compound  case  theory  remark  In 1s binding energy shift in the initial-state approximation, relative to the In mean in the pristine film [eV]  ΔE<sub>B</sub>(In 1s, initial state) with respect to the same site in the defect-free cell [eV]
a-InGaZnO<sub>4</sub> model prepared by cooling at 270 K/ps  In atom (bonded to 5 O; 3.45 Å from the defect) at interstitial H (charge +1; as a hydroxyl; nearest metals Ga at 2.3 Å, Ga at 2.5 Å, In at 3.2 Å, Ga at 3.4 Å and In at 3.5 Å)  r2SCAN  not checked against measurements; a learned potential made the glass; includes a lasting rearrangement of the glass; without the cell's charged background, about 0.2 eV higher per unit of positive charge; with the core hole its sign may differ  0.26  0.03